Simulation summary

the reaction SiH3CH3* → SiH2CH3* + H* on Si-terminated Mo3Si(110) precovered with 7.4 CH3 per nm², 1.35 nm² cell
functional: harmonic transition-state theory on RPBE//rev-vdW-DF2
remark: the layer has a lower arrangement that the search missed; the layer rearranges into a higher form than its reference, and a lower one may exist; any barrier to entering the layer is left out
log10(sr) at 300 °C, with sr the reactive sticking coefficient without blocking by the layer: -15.9

reaction H2* → 2 H* on Si-terminated tetragonal WSi2(112) precovered with 9.6 Cl per nm², surface cell area 1.24 nm²
functional: harmonic transition-state theory on r²SCAN+rVV10//rev-vdW-DF2
remark: the same calculation in rev-vdW-DF2 missed its lab check on clean surfaces' barriers; the barrier may be far too high, as the path may not begin at the reactant's lowest pose; the saddle has no imaginary mode on a rigid slab; the surface itself rearranges; counts from the reactant's rearranged layer; the search may have missed a lower arrangement of the layer; may include a further rebuilding of the surface; DFT didn't follow the whole path
log10(sr) at 300 °C, with sr the reactive sticking coefficient without blocking by the layer: -6.9

reaction Ru(cymene)(chd)* → Ru(cymene)* + chd* on Ru(0001) precovered with 7.5 O per nm², 1.59 nm² cell, chd: 1,3-cyclohexadiene, cymene: p-cymene
functional: harmonic transition-state theory on r²SCAN+rVV10//rev-vdW-DF2
remark: the same calculation in rev-vdW-DF2 missed its lab check on clean surfaces' barriers; the path may rise further; only an estimate, as no saddle converged; may be too fast, as any rise to the separated fragments isn't counted
log10(sr) at 300 °C, with sr the reactive sticking coefficient without blocking by the layer: -1.1

reaction Sc(MeCp)3* → Sc(cyclo[C(CH2)CHCHCHCH])(MeCp)2* + H* on Al/Sc-terminated Al3Sc(111) precovered with 6.9 H per nm², surface cell area 2.03 nm²
functional: harmonic transition-state theory on r²SCAN+rVV10//rev-vdW-DF2
remark: the same calculation in rev-vdW-DF2 missed its lab check on clean surfaces' barriers; the barrier may be too high, as the path starts above the reactants' lowest state; the search may have missed a lower arrangement of the layer; any barrier to entering the layer is left out; may be too fast, as any rise to the separated fragments isn't counted
log10(sr) at 300 °C, with sr the reactive sticking coefficient without blocking by the layer: -7.8

reaction Rh(C2H4)2(acac)* → Rh(C2H4)(acac)* + C2H4* on Rh(111) precovered with 10.2 O per nm², 1.57 nm² cell, acac: acetylacetonate
functional: harmonic transition-state theory on rev-vdW-DF2
remark: this method missed its lab check on clean surfaces' barriers; any barrier to entering the layer is left out; may be too fast, as any rise to the separated fragments isn't counted
log10(sr) at 300 °C, with sr the reactive sticking coefficient without blocking by the layer: -0.1

HCOOH* → COOH* + H* on Mo(110) precovered with 1.8 CH2CHCHCH2/nm², surface cell area 1.12 nm²
functional: harmonic transition-state theory on rev-vdW-DF2
remark: this method missed its lab check on clean surfaces' barriers; the layer has a lower arrangement that the search missed; the barrier may be too high, as the path starts above the reactants' lowest state; any barrier to entering the layer is left out
log10(sr) at 300 °C, with sr the reactive sticking coefficient without blocking by the layer: 0.0

reaction Ni(Me-amd)2* → Ni(CH3NC(CH3)NCH2)(Me-amd)* + H* on Al/Ni-terminated NiAl(110) precovered with 2.4 Me-amd per nm², 1.64 nm² cell, Me-amd: N,N'-dimethylacetamidinate
functional: harmonic transition-state theory on r²SCAN+rVV10//rev-vdW-DF2
remark: the same calculation in rev-vdW-DF2 missed its lab check on clean surfaces' barriers; any barrier to entering the layer is left out; may be too fast, as any rise to the separated fragments isn't counted
log10(sr) at 300 °C, with sr the reactive sticking coefficient without blocking by the layer: -2.1

the reaction SiH3Cl* → SiH2Cl* + H* on Si-terminated MnP-type RhSi(011) (axes b < a < c) precovered with 10.1 F per nm², 1.58 nm² cell
functional: harmonic transition-state theory on RPBE//rev-vdW-DF2
remark: the layer has a lower arrangement that the search missed; the saddle has no imaginary mode on a rigid slab; the surface itself rearranges; counts from the reactant's rearranged layer; may include a further rebuilding of the surface; any barrier to entering the layer is left out; the saddle is mainly another motion than the bond's breaking
log10(sr) at 300 °C, with sr the reactive sticking coefficient without blocking by the layer: -9.5

reaction Si2H6* → 2 SiH3* on Si-terminated C54-TiSi2(111) precovered with 5.9 I per nm², surface cell area 1.36 nm²
functional: harmonic transition-state theory on RPBE//rev-vdW-DF2
remark: the layer has a lower arrangement that the search missed; the saddle has no imaginary mode on a rigid slab; the surface itself rearranges; the layer rearranges into a higher form than its reference, and a lower one may exist
log10(sr) at 300 °C, with sr the reactive sticking coefficient without blocking by the layer: -26.5

dissociation of adsorbed Co(CO)4 into adsorbed Co(CO)3 and CO on the Al/Co-terminated CoAl(110) surface bearing 3.3 C2H5 per nm², surface cell area 0.91 nm²
functional: harmonic transition-state theory on optB88-vdW//rev-vdW-DF2
remark: the same calculation in rev-vdW-DF2 missed its lab check on clean surfaces' barriers; the barrier may be too high, as the path starts above the reactants' lowest state; may be too fast, as any rise to the separated fragments isn't counted
log10(sr) at 300 °C, with sr the reactive sticking coefficient without blocking by the layer: 0.0

reaction Ti(CH3)Cl3* → Ti(CH3)Cl2* + Cl* on Al-terminated γ-TiAl(110) precovered with 17.5 Al per nm², surface cell area 1.37 nm²
functional: harmonic transition-state theory on RPBE//rev-vdW-DF2
remark: DFT didn't follow the whole path; may be too fast, as any rise to the separated fragments isn't counted
log10 of the reactive sticking probability at 300 °C: -7.0

reaction Cu(hfac)2* → Cu(CF3C(O)CC(CF3)O)(hfac)* + H* on Al-terminated θ-CuAl2(001) precovered with 2.7 C2H5 per nm², 1.83 nm² cell, hfac: hexafluoroacetylacetonate
functional: harmonic transition-state theory on r²SCAN+rVV10//rev-vdW-DF2
remark: the same calculation in rev-vdW-DF2 missed its lab check on clean surfaces' barriers; the surface itself rearranges; a lower path, on which other bonds change too, may exist; may be too fast, as any rise to the separated fragments isn't counted; further bonds break past the saddle
log10(sr) at 300 °C, with sr the reactive sticking coefficient without blocking by the layer: 0.0

the reaction SiH3CH3* → SiH2CH3* + H* on Si-terminated tetragonal MoSi2(112) precovered with 6.5 Br per nm², 1.24 nm² cell
functional: harmonic transition-state theory on RPBE//rev-vdW-DF2
remark: the layer has a lower arrangement that the search missed; the surface itself rearranges; the layer rearranges into a higher form than its reference, and a lower one may exist
log10(sr) at 300 °C, with sr the reactive sticking coefficient without blocking by the layer: -23.6

reaction Ir(CH2CHCHCH2)(Cp)* → Ir(Cp)* + CH2CHCHCH2* on Ir(111) precovered with 5.6 NH per nm², surface cell area 1.61 nm²
functional: harmonic transition-state theory on r²SCAN+rVV10//rev-vdW-DF2
remark: the same calculation in rev-vdW-DF2 missed its lab check on clean surfaces' barriers; the layer has a lower arrangement that the search missed; counts from the reactant's rearranged layer; the top may be too high, as its layer is in a higher form than the reactant's; the search may have missed a lower arrangement of the layer; DFT didn't follow the whole path; may be too fast, as any rise to the separated fragments isn't counted
log10(sr) at 300 °C, with sr the reactive sticking coefficient without blocking by the layer: -15.2

surface step SiHCl3* → SiHCl2* + Cl* on the Ni termination of δ-Ni2Si(100) (cell axes b < a < c) covered beforehand with 5.7 CO per nm², surface cell area 1.05 nm²
functional: harmonic transition-state theory on optB88-vdW//rev-vdW-DF2
remark: the same calculation in rev-vdW-DF2 missed its lab check on clean surfaces' barriers; the saddle has no imaginary mode on a rigid slab; the layer rearranges into a higher form than its reference, and a lower one may exist; the barrier may be too low, as DFT didn't follow the whole path
log10(sr) at 300 °C, with sr the reactive sticking coefficient without blocking by the layer: -2.9

Co(CH2CHCH2)(CO)3* → Co(CH2CHCH2)(CO)2* + CO* on Cl-precovered (6.4 nm⁻²) Co/Si-terminated CoSi(100), surface cell area 1.56 nm²
functional: harmonic transition-state theory on rev-vdW-DF2
remark: this method missed its lab check on clean surfaces' barriers; the barrier may be too high, as the path starts above the reactants' lowest state; the saddle has no imaginary mode on a rigid slab; the surface itself rearranges; the layer rearranges into a higher form than its reference, and a lower one may exist; may be too fast, as any rise to the separated fragments isn't counted
log10(sr) at 300 °C, with sr the reactive sticking coefficient without blocking by the layer: -12.3

Al(CH3)3* → Al(CH3)2* + CH3* on F-precovered (11.9 nm⁻²) Al/Rh-terminated RhAl(110), surface cell area 1.01 nm²
functional: harmonic transition-state theory on RPBE//rev-vdW-DF2
remark: the layer has a lower arrangement that the search missed; the saddle has no imaginary mode on a rigid slab; the surface itself rearranges; counts from the reactant's rearranged layer; may include a further rebuilding of the surface; may be too fast, as any rise to the separated fragments isn't counted
log10(sr) at 300 °C, with sr the reactive sticking coefficient without blocking by the layer: -6.5

H loss from SiH2I2* to give SiHI2* and H* on the Si-terminated (10-12) facet of TaSi2 already carrying 15.7 F adatoms per nm², surface cell area 1.53 nm²
functional: harmonic transition-state theory on RPBE//rev-vdW-DF2
remark: the layer has a lower arrangement that the search missed; the surface itself rearranges; the layer rearranges into a lower form than its reference; the search may have missed a lower arrangement of the layer; may include a further rebuilding of the surface
log10(sr) at 300 °C, with sr the reactive sticking coefficient without blocking by the layer: -21.1

reaction NiCp(NO)* → Ni(cyclo[CCHCHCHCH])(NO)* + H* on Ni/Si-terminated NiSi(111) precovered with 2.6 N(CH3)2 per nm², surface cell area 1.16 nm²
functional: harmonic transition-state theory on rev-vdW-DF2
remark: this method missed its lab check on clean surfaces' barriers; the layer rearranges into a higher form than its reference, and a lower one may exist; a lower path may have been missed; may be too fast, as any rise to the separated fragments isn't counted
log10(sr) at 300 °C, with sr the reactive sticking coefficient without blocking by the layer: -0.1

the reaction AlH3(N(CH3)3)* → AlH2(N(CH3)3)* + H* on Al-terminated Al3Ti(110) precovered with 7.1 CH3 per nm², 1.4 nm² cell
functional: harmonic transition-state theory on r²SCAN+rVV10//rev-vdW-DF2
remark: the same calculation in rev-vdW-DF2 missed its lab check on clean surfaces' barriers; the layer has a lower arrangement that the search missed; the layer rearranges into a higher form than its reference, and a lower one may exist; the search may have missed a lower arrangement of the layer; the layer is metastable; may be too fast, as any rise to the separated fragments isn't counted
log10(sr) at 300 °C, with sr the reactive sticking coefficient without blocking by the layer: 0.0

I loss from TaI5* to give TaI4* and I* on the Al-terminated (110) facet of Al3Ta already carrying 17.2 H adatoms per nm², surface cell area 1.4 nm²
functional: harmonic transition-state theory on rev-vdW-DF2
remark: this method missed its lab check on clean surfaces' barriers; the surface itself rearranges; the search may have missed a lower arrangement of the layer; may include a further rebuilding of the surface; any barrier to entering the layer is left out; may be too fast, as any rise to the separated fragments isn't counted
log10(sr) at 300 °C, with sr the reactive sticking coefficient without blocking by the layer: 0.0